DFT (r2SCAN) gives La5Sn3 (space group I4/mcm) a density of 6.53 g/cm³, an energy above competing phases of -10 meV/atom, a cohesive energy of 4.51 eV/atom and a states at Fermi level of 0.83 per eV per atom.
DFT (r2SCAN) predicts that K2UO4 (space group I4/mmm) has a density of 5.08 g/cm³, an energy above competing phases of -65 meV/atom and a cohesive energy of 5.50 eV/atom.
DFT (r2SCAN) gives Li2BaSi3 (space group P6/mmm) a density of 3.52 g/cm³, a cohesive energy of 3.45 eV/atom and a states at Fermi level of 0.29 per eV per atom.
r²SCAN+D4 predicts that CdI3 (space group Pmmn) has a density of 4.73 g/cm³, an energy above competing phases of 60 meV/atom and a states at Fermi level of 0.11 per eV per atom.
DFT (r2SCAN) predicts that Th3CoBe2Al3 (space group P-62m) has a density of 8.05 g/cm³, an energy above competing phases of 56 meV/atom, a cohesive energy of 4.84 eV/atom and a states at Fermi level of 0.68 per eV per atom.
DFT (r2SCAN) predicts that NaHoTi2O6 (space group Pm) has a density of 5.77 g/cm³ and an energy above competing phases of 26 meV/atom.
r²SCAN+rVV10 gives KVWO6 (space group Cm) a density of 4.80 g/cm³, an energy above competing phases of 25 meV/atom and a cohesive energy of 5.93 eV/atom.
r²SCAN+rVV10 predicts that Cs2GeBr6 (space group Fm-3m) has a density of 4.53 g/cm³, an energy above competing phases of -20 meV/atom and a cohesive energy of 2.92 eV/atom.
DFT (r2SCAN) predicts that Ba2BiTaO6 (space group R-3) has a density of 8.00 g/cm³, an energy above competing phases of 10 meV/atom and a cohesive energy of 5.91 eV/atom.
DFT (r2SCAN) gives KNa2B3O6 (space group P1) a density of 2.47 g/cm³, an energy above competing phases of 22 meV/atom and a cohesive energy of 5.64 eV/atom.
r²SCAN+rVV10 predicts that Y2NbO4N (space group Pnma) has a density of 5.23 g/cm³, an energy above competing phases of 39 meV/atom and a cohesive energy of 7.17 eV/atom.
Measurements on PdBi (P63/mmc) find a density of 11.88 g/cm³ (sobolevskite, X-ray density). DFT (r2SCAN) gives PdBi (space group P63/mmc) a density of 11.57 g/cm³, an energy above competing phases of -47 meV/atom, a cohesive energy of 3.49 eV/atom and a states at Fermi level of 0.42 per eV per atom.
DFT (r2SCAN) predicts that Hg2Zn2(SO4)3 (space group P1) has a density of 4.70 g/cm³, an energy above competing phases of 40 meV/atom and a cohesive energy of 3.80 eV/atom.
r²SCAN+rVV10 gives GaF2 (space group Pmma) a density of 4.23 g/cm³ and a cohesive energy of 4.06 eV/atom.
r²SCAN+rVV10 gives Rb2PtI6 (space group Fm-3m) a density of 5.36 g/cm³, an energy above competing phases of -56 meV/atom and a cohesive energy of 2.74 eV/atom.
r²SCAN+rVV10 gives PdPtAs4 (space group P21/c) a density of 9.26 g/cm³, an energy above competing phases of 1 meV/atom, a cohesive energy of 4.28 eV/atom and a states at Fermi level of 0.03 per eV per atom.
r²SCAN+rVV10 predicts that RbHg2PBr2 (space group P-4m2) has a density of 5.97 g/cm³, an energy above competing phases of 75 meV/atom and a cohesive energy of 2.24 eV/atom.
DFT (r2SCAN) predicts that LiAuAs (space group F-43m) has a density of 8.47 g/cm³, an energy above competing phases of 37 meV/atom, a cohesive energy of 3.03 eV/atom and a states at Fermi level of 0.40 per eV per atom.
vdW-DF3-opt2 gives Ti2O3F2 (space group Cmmm) a density of 3.37 g/cm³ and an energy above competing phases of 20 meV/atom.
Experimentally, SnTe (Fm-3m) has a density of 6.45 g/cm³ (298 K) and a cohesive energy of 568 kJ/mol (heats of formation). DFT (r2SCAN) predicts that rock-salt SnTe (space group Fm-3m) has a density of 6.33 g/cm³, an energy above competing phases of -31 meV/atom and a cohesive energy of 3.03 eV/atom.
DFT (r2SCAN) predicts that AgTaF6 (silver hexafluorotantalate) (space group R-3) has a density of 6.21 g/cm³ and a cohesive energy of 4.96 eV/atom.
DFT (r2SCAN) predicts that YPd2Be2 (space group I4/mmm) has a density of 7.00 g/cm³ and a states at Fermi level of 0.451 per eV per atom.
r²SCAN+rVV10 predicts that Ba2CdZn (space group Fm-3m) has a density of 5.35 g/cm³, a cohesive energy of 2.10 eV/atom and a states at Fermi level of 0.69 per eV per atom.
r²SCAN+rVV10 gives ScB3C3 (space group P6322) a density of 2.63 g/cm³, a cohesive energy of 6.92 eV/atom and a states at Fermi level of 0.085 per eV per atom.